According to PBE, the (001) facet of Al<sub>2</sub>SiO<sub>5</sub> in Cmcm (9.1 Å film) (remark: doubtful: it includes the strain energy of another functional's geometry) has a surface energy of 1.21 J/m^2.
According to r²SCAN+rVV10, the (10-10) facet of Al<sub>5</sub>Mo in P6<sub>3</sub>22 (12.8 Å film) (remark: doubtful: it includes the strain energy of another functional's geometry) has a surface energy of 2.26 J/m^2.
According to PBEsol+D3, Pb substituting for Al (site 4 of 4) in GaAl2N3 in Cm (1 in 12) has a total spin magnetic moment of the cell of 0.926 μB and a largest local spin magnetic moment μ<sub>spin</sub> of 0.201 μB.
According to HSE06, an isolated sheet of 4H-SnS<sub>2</sub> (2 layers) has a VBM depth below vacuum of 7.31 eV. Experiment gives SnS2 (P-3m1) an ionisation energy of 6.44 eV (single crystal, 300 K, slight surface contamination, possible band bending, XPS).